Computed values

Crystal  System  Theory  Result
fluorinated bixbyite In2O3(111), with 10.1 F per nm²  recoil ejection of O from the surface, kick along the outward normal to the O atom, which has 4 O-In bonds to the surface and lies 2.36 Å below the highest atom, 1.78 nm² cell at 0 K, one trajectory after a recoil of 8.522 eV  r2SCAN molecular dynamics  magnetic moment within the O's atomic spheres (at 5.37 fs) 0.00 μB; magnetic moment within the O's atomic spheres (at 11.05 fs) 0.00 μB; magnetic moment within the O's atomic spheres (at 16.34 fs) 0.00 μB; magnetic moment within the O's atomic spheres (at 24.33 fs) 0.45 μB; magnetic moment within the O's atomic spheres (at 35.29 fs) 1.22 μB; magnetic moment within the O's atomic spheres (at 49.17 fs) 1.38 μB
monoclinic ZrO₂(001), bare and reconstructed  recoil ejection of O from the surface, outermost O atom with 2 O-Zr bonds to the surface, 10.22 eV recoil along the outward surface normal, 1.07 nm² cell, 0 K, single trajectory  r2SCAN molecular dynamics  magnetic moment within the O's atomic spheres (at 4.99 fs) 0.00 μB; magnetic moment within the O's atomic spheres (at 10.82 fs) 0.00 μB; magnetic moment within the O's atomic spheres (at 16.99 fs) 0.78 μB; magnetic moment within the O's atomic spheres (at 26.04 fs) 1.01 μB; magnetic moment within the O's atomic spheres (at 37.22 fs) 1.18 μB; magnetic moment within the O's atomic spheres (at 50.97 fs) 1.31 μB
initially bare cubic TaN(100), then modified (N replaced by O: 5.2 per nm²)  recoil ejection of O from the surface, kick along the outward normal to the O atom, which has 2 O-Ta bonds to the surface and is outermost, 0.77 nm² cell at 0 K, one trajectory after a recoil of 9.127 eV  r2SCAN molecular dynamics  magnetic moment within the O's atomic spheres (at 5.32 fs) 0.00 μB; magnetic moment within the O's atomic spheres (at 11.77 fs) 0.00 μB; magnetic moment within the O's atomic spheres (at 20.36 fs) 0.99 μB; magnetic moment within the O's atomic spheres (at 29.19 fs) 1.13 μB; magnetic moment within the O's atomic spheres (at 43.96 fs) 1.25 μB; magnetic moment within the O's atomic spheres (at 58.46 fs) 1.32 μB
O-modified Cu(111) (6.1 O nm⁻² added to the bare surface)  recoil ejection of O from the surface, outermost O atom with 3 O-Cu bonds to the surface, 4.79 eV recoil along the outward surface normal, 0.66 nm² cell, 0 K, single trajectory  r2SCAN molecular dynamics  magnetic moment within the O's atomic spheres (at 7.44 fs) 0.00 μB; magnetic moment within the O's atomic spheres (at 17.3 fs) 0.95 μB; magnetic moment within the O's atomic spheres (at 31.3 fs) 1.25 μB; magnetic moment within the O's atomic spheres (at 49.21 fs) 1.41 μB; magnetic moment within the O's atomic spheres (at 76.21 fs) 1.48 μB